The (001) surface of tetragonal Rh4SmB4 in P42/nmc, no. 137 was studied in BEEF-vdW, on RPBE's structures, where its energy of adsorption Ead of hydrogen at the BEEF-vdW level equals -0.50 eV, its BEEF-vdW-computed energy of adsorption for CH3 equals 0.23 eV and its ΔΔE_ads(H − CH3) from DFT with BEEF-vdW equals -0.73 eV. Within BEEF-vdW, on RPBE's structures, the (001) surface of tetragonal Ir2CsGe2 in I4/mmm, no. 139 (slab: large) is found to have an energy of adsorption Ead of hydrogen at the BEEF-vdW level of -0.29 eV, a BEEF-vdW-computed energy of adsorption for CO of -0.94 eV and a ΔΔE_ads(H − CO) from DFT with BEEF-vdW of 0.65 eV. Within BEEF-vdW, on RPBE's structures, the (001) surface of monoclinic Pd21IrGe8Te6 in Cm, no. 8 is found to have an energy of adsorption Ead of hydrogen at the BEEF-vdW level of 0.45 eV and a BEEF-vdW adsorption energy of H relative to that of S of 0.33 eV. Within BEEF-vdW, on RPBE's structures, the (001) surface of Hf2GeSiAs2 in P-4m2 (slab: large) is found to have an energy of adsorption Ead of hydrogen at the BEEF-vdW level of -0.22 eV. Within BEEF-vdW, on RPBE's structures, the (101) surface of monoclinic Ti5C4N in C2/m, no. 12 is found to have an energy of adsorption Ead of hydrogen at the BEEF-vdW level of -0.24 eV. Within BEEF-vdW, on RPBE's structures, the (001) surface of tetragonal HfSiAs in I4/mmm, no. 139 is found to have an energy of adsorption Ead of hydrogen at the BEEF-vdW level of -0.37 eV. Within BEEF-vdW, on RPBE's structures, the (100) surface of NaCu4Cd2Ga5 in P4/mbm (slab: large) (remark: relaxed again to a volume 10% larger than its try's) is found to have an energy of adsorption Ead of hydrogen at the BEEF-vdW level of 0.08 eV. The (001) surface of tetragonal MoGeSb in P4/nmm, no. 129 was studied in BEEF-vdW, on RPBE's structures, where its energy of adsorption Ead of hydrogen at the BEEF-vdW level equals -0.01 eV, its BEEF-vdW-computed energy of adsorption for CH3 equals 0.83 eV and its ΔΔE_ads(H − CH3) from DFT with BEEF-vdW equals -0.85 eV. Within BEEF-vdW, on RPBE's structures, the (001) surface of orthorhombic NbTaSi4 in Amm2, no. 38 is found to have an energy of adsorption Ead of hydrogen at the BEEF-vdW level of -0.51 eV. Within BEEF-vdW, on RPBE's structures, the (001) surface of tetragonal RhSr in I41/amd, no. 141 (slab: large) is found to have an energy of adsorption Ead of hydrogen at the BEEF-vdW level of -0.46 eV, a BEEF-vdW-computed energy of adsorption for CH3 of 0.48 eV and a ΔΔE_ads(H − CH3) from DFT with BEEF-vdW of -0.94 eV. The (01-12) surface of trigonal Ti2HfCN2 in P3m1, no. 156 was studied in BEEF-vdW, on RPBE's structures, where its energy of adsorption Ead of hydrogen at the BEEF-vdW level equals 0.08 eV. The (100) surface of rock salt TiN (slab: large) was studied in BEEF-vdW, on RPBE's structures, where its energy of adsorption Ead of hydrogen at the BEEF-vdW level equals 0.37 eV. Within BEEF-vdW, on RPBE's structures, the (210) surface of orthorhombic CuTiSi in Pnma, no. 62 (slab: large) is found to have an energy of adsorption Ead of hydrogen at the BEEF-vdW level of -0.33 eV. Within BEEF-vdW, on RPBE's structures, the (11-20) surface of rhombohedral Ga3Ru4Zr in R-3m, no. 166 is found to have an energy of adsorption Ead of hydrogen at the BEEF-vdW level of -0.52 eV, a BEEF-vdW-computed energy of adsorption for CO of -1.98 eV and a ΔΔE_ads(H − CO) from DFT with BEEF-vdW of 1.45 eV.